Calculated properties

[HSE06] N_O near the Al2O3/Al0.25Ga0.75N(0001) interface, depth 1.1 Å in a-Al2O3 from interface 2 with the N face (000-1) of Al0.25Ga0.75N, site with 3 Al neighbours (remark: one site in one model): net spin moment (charge state -1) = 0.00 μB, length of the N atom's shortest bond, to Al (charge state -1) = 1.754 Å, intrinsic atomic orbital (IAO) charge of the N atom (charge state -1) = -1.16 e
[HSE06] O vacancy plus S close to the interface between monoclinic-phase HfO2(001) and amorphous SiO2, d = 0.7 Å from interface 1 into m-HfO2 (remark: one site in one model): net spin moment (charge state 0) = 0.00 μB, length of the S atom's shortest bond, to Hf (charge state 0) = 2.353 Å, intrinsic atomic orbital (IAO) charge of the S atom (charge state 0) = -0.54 e
[HSE06] near-interface C interstitial in nitrided SiO2/4H-SiC on the polar faces, 0.6 Å into the amorphous SiO2 from interface 2, the C face, (000-1), of 4H-SiC against nitrided SiO2, bonded to 1 C + 1 O at charge +2, bonded to 1 C + 1 O + 1 Si at charge -2 (remark: one site in one model): net spin moment (charge state +2) = 0.00 μB, length of the C atom's shortest bond, to O (charge state +2) = 1.178 Å, intrinsic atomic orbital (IAO) charge of the C atom (charge state +2) = 0.52 e
[HSE06] an N vacancy with added 2 H near the interface of SiO2 on the polar faces of GaN, 1.3 Å into the GaN from interface 1, the Ga face, (0001), of GaN against SiO2 (remark: one site in one model): net spin moment (charge state -1) = 0.00 μB
[HSE06] Ga on Hf's site near the interface of amorphous HfO2 on amorphous InGaZnO4, 5.9 Å into the amorphous HfO2 from interface 2, at a site bonded to 7 O (remark: one site in one model): net spin moment (charge state -1) = 0.00 μB, length of the Ga atom's shortest bond, to O (charge state -1) = 1.868 Å, intrinsic atomic orbital (IAO) charge of the Ga atom (charge state -1) = 1.06 e
[HSE06] Si dangling bond (backed by three O) with added O near the interface of SiO2 on Si0.5Ge0.5(001) strained to Si, in the amorphous SiO2, 3.2 Å away from interface 2 (remark: one site in one model; the passivant also bonds to other atoms): net spin moment (charge state -1) = 0.00 μB, length of the O atom's shortest bond, to Si (charge state -1) = 1.598 Å, intrinsic atomic orbital (IAO) charge of the O atom (charge state -1) = -0.93 e
[HSE06] interstitial H near the interface of pseudomorphic Ge on Si(001), 6.8 Å into the Si from interface 1, bonded to 2 Si at charge +1, bonded to 1 Si at charge -1 (remark: one site in one model): net spin moment (charge state 0) = 1 μB, length of the H atom's shortest bond, to Si (charge state 0) = 1.624 Å, intrinsic atomic orbital (IAO) charge of the H atom (charge state 0) = -0.11 e, largest Hirshfeld spin of one atom, on Si (charge state 0) = 0.17 μB
[HSE06] a Ga vacancy near the interface of HfO2 on GaN(0001), 0.9 Å into the GaN from interface 1, the Ga face, (0001), of GaN against HfO2, at a site bonded to 3 N + 1 O (remark: one site in one model): net spin moment (charge state -3) = 0.00 μB, shortest distance across the vacancy, O-N (charge state -3) = 3.42 Å
[HSE06] Si-site vacancy near SiO2 on Si(001), model #3, 4.9 Å on the Si side of interface 1, site bonded to 4 Si atoms (remark: one site in one model; a broken-symmetry spin state): net spin moment (charge state 0) = 0.00 μB, shortest distance across the vacancy, Si-Si (charge state 0) = 2.69 Å, largest Hirshfeld spin of one atom, on Si (charge state 0) = 0.43 μB
[HSE06] N3≡Ga• + NH2 near the polar-face SiO2/Al0.25Ga0.75N interface, cation-polar (0001) Al0.25Ga0.75N/SiO2 interface #1, site 0.6 Å into Al0.25Ga0.75N (remark: one site in one model; the passivant also bonds to other atoms; its depth differs with its charge): net spin moment (charge state +2) = 0.00 μB
[HSE06] Hf on Si's site near the interface of SiO2 on Si0.75Ge0.25(001) strained to Si, distance to interface 1 = 1.4 Å, in a-SiO2, O coordination number 4 (remark: one site in one model): net spin moment (charge state 0) = 0.00 μB, length of the Hf atom's shortest bond, to O (charge state 0) = 1.907 Å, intrinsic atomic orbital (IAO) charge of the Hf atom (charge state 0) = 1.66 e
[HSE06] interstitial H near the HfSiO4/Si(001) interface, 3.7 Å from interface 1 into the Si, upper Si(001)–HfSiO4 interface, q = +1: bonded to 2 Si, q = -1: bonded to 1 Si (remark: one site in one model; its depth differs with its charge): net spin moment (charge state -1) = 0.00 μB, length of the H atom's shortest bond, to Si (charge state -1) = 1.632 Å, intrinsic atomic orbital (IAO) charge of the H atom (charge state -1) = -0.23 e